| Compound | Space group | System | Theory | Remark | Result |
|---|---|---|---|---|---|
| C6H6IAs | P21/m | - | rVV10 | - | mean electron effective mass 1.19 m_e |
| CoGaGe | P4/nmm | ε_biax = +2.4% in the (001) plane | MACE-MPA-0 (machine-learned potential) | - | energy relative to the unstrained cell 9.843 meV/atom; mean in-plane stress, positive in tension 4.359 GPa |
| Ca2Pt2Al | Immm | -0.75% [001] uniaxial strain | BLYP | - | density of states within about 0.2 eV of the Fermi level 0.426 states/eV per atom; energy relative to the unstrained cell 0.283 meV/atom; uniaxial stress, positive in tension -0.661 GPa |
| PdCu15 | P-6m2 | - | EAM (force field) | - | shear modulus (Hill average) 39.19 GPa; Young's modulus (Hill average) 107.3 GPa; elastic constant C11 202.3 GPa; elastic constant C12 123.9 GPa; elastic constant C13 79.81 GPa; elastic constant C33 256.9 GPa |
| VWS3Se | P3m1 | 4 GPa | DFT (LDA) | - | net magnetic moment 0.04 μB/atom |
| SrNiO3 (strontium nickelate) | Pm-3m | - | DFT (r2SCAN) | - | volume 11.0 Å³/atom |
| CdSn4Se5 | I4/m | ε_biax = -0.75% in the (001) plane | DFT (r2SCAN) | doubtful: the cells may differ in a second way, such as a distortion that only some of them made, so their differences needn't come from the stated change | volume 26.6 Å³/atom |
| LaRuPbSi | P21/m | +1% uniaxial strain along [010] | DFT (r2SCAN) | - | volume 22.5 Å³/atom |
| Zn2Hg2SSe3 | P-421m | - | hybrid DFT (HSE06) | - | formation energy -0.57 eV/atom |
| Ir2Co7Ni | P3m1 | 10 GPa | DFT (r2SCAN) | - | density of states within about 0.2 eV of the Fermi level 0.767 states/eV per atom; spin polarisation near the Fermi level -37.33 %; largest spin moment on one atom 1.970 μB |
| Y3Au2Pd3 | P-62m | - | DFT (r2SCAN) | - | volume 21.1 Å³/atom |
| C6H7FO3 | P1 | - | DFT (r2SCAN) | doubtful: it includes the strain energy of another functional's geometry | formation energy -0.40 eV/atom |
| Sc3InGa2Al4N10 | C2 | - | MVS | - | calculated smallest direct gap 3.212 eV |
| MgPb2ZnS4 | I-4 | 4 GPa | hybrid DFT (HSE06) | - | calculated smallest direct gap 2.220 eV |
| TbPd4Au | F-43m | - | hybrid DFT (HSE06) | - | density of states within about 0.2 eV of the Fermi level 0.377 states/eV per atom; spin polarisation near the Fermi level -6.00 %; largest spin moment on one atom 5.934 μB |
| Ge3Si3N8 | R3 | -1.5% [0001] uniaxial strain | DFT (PBEsol) | - | calculated band gap 2.93 eV |
| Pd10CdGaAs2 | Pmmm | - | PET-OMAD-S (machine-learned potential) | - | bulk modulus 164 GPa |
| C18H10Cl2O2S2 | P-1 | - | r²SCAN+D3(BJ) | doubtful | mean electron effective mass 5.50 m_e |
| MnGa2Al6 | P-62m | - | r²SCAN+rVV10 | doubtful | density of states within about 0.2 eV of the Fermi level 0.295 states/eV per atom |
| Ge7Si5 | Pm | - | GFN1-xTB (tight binding) | - | lowest optical phonon at the zone centre (negative if imaginary) 53.63 cm⁻¹ |
| Ag2CdSiS2Se2 | C2 | +1.6% uniaxial strain along [010] | DFT (PBEsol) | - | mean electron effective mass 0.12 m_e |
| TiRu3Al5 | Imm2 | 7.5 GPa | DFT (r2SCAN) | - | density of states within about 0.2 eV of the Fermi level 0.384 states/eV per atom |
| Ti4BC | Imma | 16 GPa | DFT (PBEsol) | - | density of states within about 0.4 eV of the Fermi level 0.681 states/eV per atom |
| MgZnLa2Sn2 | Immm | - | PET-MAD-S 1.6 (machine-learned potential) | - | lowest optical phonon at the zone centre (negative if imaginary) -49.34 cm⁻¹ |
| MgGa2Se2S2 | C2 | - | MACE-MPA-0+D3(BJ) (machine-learned potential) | - | shear modulus (Hill average) 21.15 GPa; Young's modulus (Hill average) 54.91 GPa; Poisson's ratio (Hill average) 0.298; longitudinal speed of sound in a polycrystal 4.311 km/s; transverse speed of sound in a polycrystal 2.313 km/s; elastic Debye temperature 269.8 K |
| FeNiSn | F-43m | - | PBEsol+SOC | doubtful: the k-mesh, or the interpolation on it, may be too coarse | density of states within about 0.2 eV of the Fermi level 1.519 states/eV per atom |
| La2NiAl4Ge2 | I4/mmm | ε_biax = +2.4% in the (100) plane | DFT (r2SCAN) | - | density of states within about 0.2 eV of the Fermi level 0.508 states/eV per atom; energy relative to the unstrained cell 11.90 meV/atom; mean in-plane stress, positive in tension 3.772 GPa |
| SrCdYTaO6 | F-43m | - | SCAN+rVV10 | - | hole mass (harmonic mean over directions) 0.603 m_e |
| Pb2AlNbO6 | Fm-3m | - | SevenNet-l3i5 (machine-learned potential) | - | bulk modulus 169 GPa |
| Mn7CuO8 | P4/mmm | - | hybrid DFT (HSE06) | not the ground state | formation energy -1.66 eV/atom |
| Mg3Pt3Zn2 | Immm | - | PET-OMat-S (machine-learned potential) | - | volume 15.6 Å³/atom |
| C4H24Cl2N8NiO8S4 | P-1 | - | hybrid DFT (HSE06) | doubtful: it includes the strain energy of another functional's geometry | formation energy -0.46 eV/atom |